First-principles data

A neutral Ag vacancy in BaSrAg2Sb2 in P-3m1 (24-atom cell, from the pure elements) was studied in r2SCAN, where its defect formation enthalpy ΔHf equals 0.59 eV. GaAl4As2Sb3 in #8 was studied in MACE-MPA-0 (machine-learned potential), where its average volume per atom equals 27.0 Å3/atom. Within r2SCAN+SOC, the CeAu4Zn2 (100) surface in #139 (film thickness 3.5 Å) is found to have a magnetic moment per atom of 0.18 μB/atom. An atomically thin sheet of ordered Zr0.75Ti0.25Te2 in #166 (2-layer stack) was studied in r2SCAN+D3(BJ), where its cleavage energy equals 0.35 J/m2. BSiGeAs in #81 was studied in PBEsol, where its average volume per atom equals 16.9 Å3/atom. Within SevenNet-l3i5 (machine-learned potential), TaNb3As2P2 in #5 is found to have a K0 of 175 GPa. Fe4As4SbP3 in #8 was studied in PBEsol+DMFT, where its largest persistent d-electron local moment in the paramagnet equals 0.293 μ_B and its highest instantaneous on-site magnetic moment of the d electrons equals 1.644 μ_B. Within r2SCAN, a neutral Zr vacancy (site 4 of 4) in Zr4NbCN4 in R3m (30-atom cell) is found to have a mean radial shift ⟨Δr⟩ of the defect's first neighbours (negative if inward) of 0.117 Å and a largest host-atom relaxation distance of 0.153 Å. Zn substituting for Al (next to 6 Al and 8 Ni) in PtNi2CuAl4 in P4mm (1 in 16) was studied in PET-MAD-S 1.6 (machine-learned potential), where its substitutional energy equals 0.69 eV. Within r2SCAN+rVV10, Mg2ZnSn5O8 in #25 is found to have an effective mass of electrons of 0.55 m0. Within r2SCAN, Ga-site Li in HfNiGa in #189 (1 out of 9) is found to have an a-axis length of 6.832 Å, a lattice constant c of 3.372 Å, an average of the 4 shortest interatomic distances from the doping site of 2.585 Å and a ΔV/V (per-atom volumes) of 0.005 %. The (100) surface of Hg3SSe2 in Cmc21 (12.8 Å film) was studied in r2SCAN, where its average nearest-neighbor distance equals 2.573 Å, its separation of the film's two opposite outermost atomic planes equals 11.12 Å and its shortest nearest-neighbor distance equals 2.513 Å.